First-principles data

When P at a vacancy trap on the Ta sublattice of tantalum nitride (space group #189) (most stable of the nonequivalent Ta vacancy sites) is calculated with RPBE on rescaled r2SCAN geometries (remark: not checked against measurements; the small cell strains the interstitial, raising its energy; includes the vacancy's move to another kind of site), the log10 of the vacancy concentration per host atom required to trap 50% of the P at 100 °C is -41.2, the log10 of the vacancy concentration per host atom required to trap 50% of the P at 400 °C is -22.8 and the log10 of the vacancy concentration per host atom required to trap 50% of the P at 800 °C is -14.3.